CdAt2 [R-3m], 2D sheet, 4 layers; DFT-PBEsol; ionization potential 5.8 eV
ordered VW0.5Mo0.5S4 [P-6m2], neutral Mo antisite on the vanadium site, 36-atom cell; HSE06+D3(BJ); density of states within about 0.4 eV of the Fermi energy 0.088 states/eV per atom; spin polarization P close to the Fermi level -49.40 %; total spin magnetic moment of the cell 4.979 μB; maximum local spin moment 1.081 μB
Hf2TaS4Se2 [P3m1], neutral Se antisite on the Ta site, 36-atom cell, from the pure elements; DFT-r2SCAN (remark: doubtful: it includes the strain energy of another functional's geometry); E_form 3.6 eV
AgInBi [Immm]; DFT-PBEsol; computed band gap E_g 0.0 eV